DFT results

Formula, Space group, System, Functional, Remark, m_e* [m_0]
Li2TaNbO6, #146, uniaxial strain ε = -1% along [0001], PBEsol, doubtful, 1.23
Al6MoO12, #148, -, SCAN, doubtful, 6.67
h-BN, P63/mmc, -, GLLB-SC, -, 0.67
Mg4CdO5, #87, -, PBE+D3(BJ), -, 0.29
SnGeBi4Te8, -, atomically thin sheet, PBEsol, doubtful: the gap is so narrow that the bands may be inverted, 0.09
CaCdAsI, #25, -, WC, -, 0.21
HfZrN2F2, P-4m2, -, PBE, -, 1.28
zinc-blende SiGe, #216, uniaxial strain ε = -1% along [111], optB86b-vdW, "doubtful: the k-points may have missed a band edge, or a crossing of bands", 0.28